formula	symmetry	case	functional	remark	result
MnFe6Co	P4/mmm, #123	copper substitutional on cobalt, 1/4 substitution	r²SCAN	doubtful: it includes the strain energy of another functional's geometry	energy of substitution 0.88 eV
LaCeCl6	P-6, #174	neutral lanthanum self-interstitial, relative to the pure elements, supercell of 24 atoms	PBEsol	-	E_f 0.36 eV
Nb2C	P-3m1	(11-20) surface, 4.7 Å film	PBE	-	mean density of states in a window of roughly ±0.2 eV centred on E_F 0.869 states/eV per atom
RhCuAl2	C2/m, #12	-	PET-MAD-S 1.6 (machine-learned potential)	-	frequency of the lowest Γ-point optical mode (negative values denote imaginary frequencies) 143.2 cm⁻¹